DFT results

1. beta-Ga$_{2}$O$_{3}$, V$_{\mathrm{Ga}}$-Ca$_{\mathrm{Ga}}$ pair, on Ga bonded to 4 O at 1.84 Å on average and Ga bonded to 6 O at 2.00 Å on average, magnetization 2 μB per cell at charge 0 and 1 μB per cell at charge -1: DFT-r2SCAN (remark: the same atoms are lower as another defect; the spin is unsure; such values missed their lab check) relaxation energy (charge 0, from the geometry of charge -1) 0.73 eV, Huang Rhys factor (charge 0, from the geometry of charge -1) 19, effective phonon energy (charge 0, along the 0/-1 configuration coordinate) 28 meV, relaxation energy (charge -1, from the geometry of charge 0) 1.04 eV, Huang Rhys factor (charge -1, from the geometry of charge 0) 26, effective phonon energy (charge -1, along the 0/-1 configuration coordinate) 33 meV